First-principles data

## reaction AlH$_2$(NH$_2$)(g) + e⁻ → AlH$_2$(g) + NH$_2$⁺(g) + 2e⁻
PBE0-D3(BJ)//ωB97X-D3(BJ) results
remark: not checked against measurements
thermodynamic threshold energy at 0 K: 15.55 eV

## gas-phase ion-pair dissociation e⁻ + CH$_2$FO → CH$_2$F⁺ + O⁻ + e⁻, parent molecule: fluoromethoxy radical
r2SCAN-D4//ωB97X-D3(BJ) results
remark: not checked against measurements
thermodynamic threshold energy at 0 K: 12.23 eV

## gas-phase ion-pair formation e⁻ + ZrCp(OH)2 → ZrCp(OH)⁺ + OH⁻ + e⁻
r2SCAN-D4//ωB97X-D3(BJ) results
remark: not checked against measurements
thermodynamic threshold energy at 0 K: 9.62 eV

## the gas-phase dissociative electron attachment e⁻ + Pd(CO)2 → Pd(CO)⁻ + CO
B2GP-PLYP-D3(BJ)//ωB97X-D3(BJ) results
remark: not checked against measurements
thermodynamic threshold energy at 0 K: 0.98 eV

## gas-phase dissociative ionization e⁻ + MoO2(Me-amd)2 → MoO(Me-amd)2 + O⁺ + 2 e⁻, Me-amd: N,N'-dimethylacetamidinato
r2SCAN-D4//ωB97X-D3(BJ) results
remark: not checked against measurements
thermodynamic threshold energy at 0 K: 19.22 eV

## gas-phase dissociative electron attachment e⁻ + ZrCl3(OtBu) → ZrCl2(OtBu)⁻ + Cl
ωB97M-V//ωB97X-D3(BJ) results
remark: not checked against measurements
thermodynamic threshold energy at 0 K: 4.06 eV

## gas-phase dissociative ionization e⁻ + Hf(NMe2)3(OiPr) → Hf(NMe2)2(OiPr) + NMe2⁺ + 2 e⁻
B2GP-PLYP-D3(BJ)//ωB97X-D3(BJ) results
remark: not checked against measurements; a ground state's spin is unsure; the ion is taken intact, though it has a lower isomer
thermodynamic threshold energy at 0 K: 12.96 eV

## SnCl$_3$⁻ + Br dissociation channel of electron attachment to an isolated SnCl$_3$Br molecule
B2GP-PLYP-D3(BJ)//ωB97X-D3(BJ) results
remark: not checked against measurements
thermodynamic threshold energy at 0 K: -1.13 eV

## appearance of H⁺ from gaseous SiH$_3$(CF$_3$) under electron impact (co-products: SiH$_2$(CF$_3$) + 2 e⁻)
PBE0-D3(BJ)//ωB97X-D3(BJ) results
remark: not checked against measurements
thermodynamic threshold energy at 0 K: 17.39 eV

## gas-phase Ru(CO)$_3$⁺ production via e⁻ + Ru(CO)$_3$(OH$_2$) → Ru(CO)$_3$⁺ + H$_2$O + 2e⁻
ωB97M-V//ωB97X-D3(BJ) results
remark: not checked against measurements; far from the other functionals
thermodynamic threshold energy at 0 K: 8.07 eV

## gas-phase dissociative ionization e⁻ + SiH3(nPr) → SiH2(nPr)⁺ + H + 2 e⁻
B2GP-PLYP-D3(BJ)//ωB97X-D3(BJ) results
remark: not checked against measurements
thermodynamic threshold energy at 0 K: 10.75 eV

## gas-phase dissociative ionization e⁻ + ZrCl4(NCMe) → ZrCl4 + MeCN⁺ + 2 e⁻, NCMe: acetonitrile
B2GP-PLYP-D3(BJ)//ωB97X-D3(BJ) results
remark: not checked against measurements
thermodynamic threshold energy at 0 K: 12.84 eV